Within HSE06 hybrid DFT, spinel cadmium aluminate is found to have a calculated band-gap energy of 4.5 eV.

Within r2SCAN with the coupling to phonons, yttrium indium sulfide (Y8InS4) (space group I4/m) is found to have an electronic heat capacity coefficient calculated with r2SCAN, after any correction for spin-orbit interaction of 14.30 mJ/(mol K²).

BeB2C2 (space group Pmmn) (temperature: 300) was studied in HSE06 hybrid DFT, where its lattice contribution to the thermal conductivity at 300 K, maximum over all directions (Boltzmann transport, HSE06) equals 185.41 W/mK, its mean lattice contribution to the thermal conductivity at 300 K with all elements monoisotopic (Boltzmann equation, HSE06) equals 148.07 W/mK, its fraction of the scattering of heat-carrying phonons arising from four-phonon (4ph) processes in an HSE06 Boltzmann transport calculation at 300 K equals 3.2 %, its κ-weighted median phonon MFP (HSE06, BTE, 300 K) equals 200.7 nm, its a-axis lattice thermal conductivity at 300 K (BTE, HSE06) equals 185.41 W/mK and its HSE06 phonon thermal conductivity in the b direction at 300 K from Boltzmann transport theory equals 47.73 W/mK.

Within r2SCAN+U, manganese gallium oxide (Mn3Ga2O8) (space group C2/m) is found to have a volumetric mass density of 4.85 g/cc and an energy above the lowest-energy combination of other phases of 12 meV atom⁻¹.

Within rev-vdW-DF2, InAsTe3 (space group R3m) is found to have an atomic volume of 29 Å3/atom.

The (110) surface of CdGe2O5 (space group P-1) was studied in r2SCAN+rVV10, where its IP equals 7.3 eV.

The (102) surface of CdIn2SiAs4 (space group I-42m) was studied in r2SCAN+rVV10, where its specific surface energy equals 0.7 J/m^2.

indium(I) iodide (InI) (space group Cmcm) was studied in HSE06 hybrid DFT, where its calculated E_g^dir equals 1.60 eV.

Within r2SCAN meta-GGA, NaGaTe2 (space group I4/mcm) is found to have a calculated band-gap energy of 0.6 eV.

Within r2SCAN+rVV10, the (0001) surface of intermetallic LiSr4In3 (space group R-3m) is found to have a workfunction of 2.5 eV.

hafnium niobium boride (Hf3Nb2B6) (space group Cmmm) was studied in r2SCAN meta-GGA, where its K_0 equals 240 GPa.

Within r2SCAN+U, calcium chromium fluoride (CaCrF5) (space group C2/c) is found to have a shear modulus of 36 GPa and a Young's modulus of 93 GPa.

Within r2SCAN meta-GGA, the (0001) surface of lithium hafnium nitride (Li2HfN2) (space group P-3m1) is found to have a specific surface energy of 0.5 J/m^2.

lithium niobium oxide (Li3Nb4O12) (space group P1) was studied in r2SCAN meta-GGA, where its volumetric mass density equals 4.51 g/cc, its energy above the lowest-energy combination of other phases equals 87 meV atom⁻¹ and its energy of cohesion equals 6.06 eV per atom.

Within r2SCAN+rVV10, platinum germanide (Pt2Ge3) (space group Pnma) is found to have a volumetric mass density of 11.62 g/cc, an energy above the lowest-energy combination of other phases of -21 meV atom⁻¹, an energy of cohesion of 5.29 eV per atom and a density of states at the Fermi level of 0.20 per eV per atom.

Within r2SCAN meta-GGA, strontium cadmium fluoride (SrCdF4) (space group I4_1/a) is found to have a volumetric mass density of 5.25 g/cc, an energy above the lowest-energy combination of other phases of 22 meV atom⁻¹ and an energy of cohesion of 4.39 eV per atom.

Within r2SCAN+U, Sc2VO4 (space group C2/m) is found to have a formation energy of -3.4 eV per atom.

zincblende magnesium selenide was studied in r2SCAN meta-GGA (remark: without LO-TO splitting), where its top zone-centre optical mode equals 274 cm-1.

The (11-20) surface of intermetallic Li5MgIn2 (space group R-3m) was studied in r2SCAN meta-GGA, where its specific surface energy equals 0.7 J/m^2.

The (110) surface of Y2GeO5 (space group C2/c) was studied in r2SCAN+rVV10 (remark: perhaps lowered by a distortion), where its specific surface energy equals 1.2 J/m^2.

lithium zinc silicate (Li2ZnSiO4) (space group Pmn2_1) was studied in r2SCAN+U, where its hydrostatic piezoelectric strain constant equals 0.1 pC/N, its minimum principal converse piezoelectric coefficient d with the field along the polar axis equals -4.0 pC/N, its maximum shear-mode piezoelectric charge coefficient equals 9.52 pC/N and its maximum thickness-shear electromechanical coupling coefficient k² equals 8.3 %.

Within Meep, on r2SCAN, Hg2SeS (space group I-42d) is found to have a wire-grid polarizer extinction ratio at 193 nm of 26.8 dB and a transmission of the wire grid at 193 nm of 29 %.

Within r2SCAN+rVV10, the (132) surface of Ga5As3Te3 (space group Pmm2) is found to have a specific surface energy of 0.7 J/m^2.

PrMo2Si2C (space group P4/mmm) was studied in r2SCAN meta-GGA (remark: 4f moments left out), where its net magnetization equals 0.0 Bohr magnetons per atom.